DFT results

Calculations on an O atom (bonded to 1 In and 3 Zn; 3.42 Å from the defect) at an O vacancy holding one H (charge +1; as H on metal; the missing O was bonded to 2 Ga and 1 Zn; nearest metals Ga at 1.7 Å, Zn at 1.8 Å, Ga at 2.8 Å, Zn at 3.4 Å and Ga at 3.7 Å) in reduced-density amorphous InGaZnO₄ (ρ = 5.24 g cm⁻³) with LAK on r2SCAN geometries (remark: such values missed their lab check; a learned potential made the glass; the structure isn't a minimum in HSE06; includes a lasting rearrangement of the glass) yield a quadrupole coupling C_Q of ¹⁷O of 1.49 MHz.